Ta3Mo2 in R-3m; EAM (force field); arithmetic mean of the Voigt and Reuss shear moduli: 87.35 GPa; E$_{VRH}$: 230.7 GPa; second-order elastic constant C$_{11}$: 339.0 GPa; second-order elastic constant C$_{12}$: 160.1 GPa; second-order elastic constant C$_{13}$: 145.8 GPa; second-order elastic constant C$_{33}$: 348.8 GPa
ordered ZrSi$_{0.5}$Ge$_{0.5}$ in Pmn2$_{1}$, #31; PET-MAD-S 1.6 (machine-learned potential); arithmetic mean of the Voigt and Reuss shear moduli: 77.51 GPa; E$_{VRH}$: 192.0 GPa; maximum zone-centre phonon frequency ω$_{max}$ of the modelled cell: 328.3 cm-1; mixing enthalpy with respect to Pnma ZrSi and Pnma ZrGe: 12.04 meV per atom; Poisson's ratio (Hill): 0.239; polycrystalline longitudinal elastic wave velocity v$_{l}$: 5.921 km s⁻¹
ZrPt$_{3}$Si$_{2}$ in P6/mmm, #191; PET-OMat-S (machine-learned potential); arithmetic mean of the Voigt and Reuss shear moduli: 41.98 GPa; E$_{VRH}$: 117.1 GPa; second-order elastic constant C$_{11}$: 241.3 GPa; second-order elastic constant C$_{12}$: 148.0 GPa; second-order elastic constant C$_{13}$: 147.1 GPa; second-order elastic constant C$_{33}$: 324.4 GPa
ScTa5 in Cmmm; PET-OMAD-S (machine-learned potential); arithmetic mean of the Voigt and Reuss shear moduli: 27.95 GPa; E$_{VRH}$: 78.82 GPa; Poisson's ratio (Hill): 0.410; polycrystalline longitudinal elastic wave velocity v$_{l}$: 3.552 km s⁻¹; isotropic aggregate V$_{S}$: 1.388 km s⁻¹; Debye temperature from elastic constants: 178.4 K
ZrAuAl in P-6m2; PET-OMAD-S (machine-learned potential); arithmetic mean of the Voigt and Reuss shear moduli: 58.41 GPa; E$_{VRH}$: 151.5 GPa; second-order elastic constant C$_{11}$: 225.5 GPa; second-order elastic constant C$_{12}$: 101.2 GPa; second-order elastic constant C$_{13}$: 94.30 GPa; second-order elastic constant C$_{33}$: 133.8 GPa
PbSi$_{3}$Ge$_{8}$ in P1, #1; PET-OMat-S (machine-learned potential); arithmetic mean of the Voigt and Reuss shear moduli: 39.80 GPa; E$_{VRH}$: 97.06 GPa; maximum zone-centre phonon frequency ω$_{max}$ of the modelled cell: 373.4 cm-1; mixing enthalpy with respect to Imm2 PbGe$_{2}$ and Imm2 SiGe$_{2}$: 24.81 meV per atom; Poisson's ratio (Hill): 0.219; polycrystalline longitudinal elastic wave velocity v$_{l}$: 4.706 km s⁻¹
Al3GaP2Sb2 in C2; PET-OMAD-S+D3(BJ) (machine-learned potential); arithmetic mean of the Voigt and Reuss shear moduli: 35.27 GPa; E$_{VRH}$: 90.47 GPa; maximum zone-centre phonon frequency ω$_{max}$ of the modelled cell: 437.0 cm-1; mixing enthalpy with respect to I$\bar{4}$2d Al$_{2}$PSb and I$\bar{4}$2d Ga$_{2}$PSb: 3.452 meV per atom; Poisson's ratio (Hill): 0.283; calculated Vickers hardness (empirical relation): 5.325 GPa
VCoGe in F-43m; DFT-LDA; arithmetic mean of the Voigt and Reuss shear moduli: 98.85 GPa; E$_{VRH}$: 256.3 GPa; second-order elastic constant C$_{11}$: 337.0 GPa; second-order elastic constant C$_{12}$: 146.2 GPa; second-order elastic constant C$_{44}$: 101.2 GPa
WNbCSn in P-6m2; PET-MAD-S 1.6 (machine-learned potential); arithmetic mean of the Voigt and Reuss shear moduli: 76.64 GPa; E$_{VRH}$: 197.0 GPa; second-order elastic constant C$_{11}$: 231.0 GPa; second-order elastic constant C$_{12}$: 88.50 GPa; second-order elastic constant C$_{13}$: 120.9 GPa; second-order elastic constant C$_{33}$: 268.6 GPa
B1 barium monotelluride; r²SCAN; arithmetic mean of the Voigt and Reuss shear moduli: 17.98 GPa; E$_{VRH}$: 45.14 GPa; second-order elastic constant C$_{11}$: 73.03 GPa; second-order elastic constant C$_{12}$: 9.61 GPa; second-order elastic constant C$_{44}$: 12.06 GPa; maximum zone-centre phonon frequency ω$_{max}$ of the modelled cell: 100.7 cm-1
Ba$_{2}$Sr$_{2}$Li$_{3}$AgAs$_{4}$ in Imm2, #44; PET-MAD-S 1.6 (machine-learned potential); arithmetic mean of the Voigt and Reuss shear moduli: 32.17 GPa; E$_{VRH}$: 77.20 GPa; maximum zone-centre phonon frequency ω$_{max}$ of the modelled cell: 414.6 cm-1; mixing enthalpy with respect to Imm2 Ba$_{4}$Li$_{3}$AgAs$_{4}$ and Imm2 Sr$_{4}$Li$_{3}$AgAs$_{4}$: 7.516 meV per atom; Poisson's ratio (Hill): 0.200; polycrystalline longitudinal elastic wave velocity v$_{l}$: 4.262 km s⁻¹
Cs$_{2}$Li$_{2}$MgZnS$_{4}$ in C222, #21; PET-OMAD-S (machine-learned potential); arithmetic mean of the Voigt and Reuss shear moduli: 20.22 GPa; E$_{VRH}$: 47.98 GPa; maximum zone-centre phonon frequency ω$_{max}$ of the modelled cell: 453.6 cm-1; mixing enthalpy with respect to I$\bar{4}$m2 CsLiMgS$_{2}$ and I$\bar{4}$m2 CsLiZnS$_{2}$: 1.982 meV per atom; Poisson's ratio (Hill): 0.187; polycrystalline longitudinal elastic wave velocity v$_{l}$: 3.827 km s⁻¹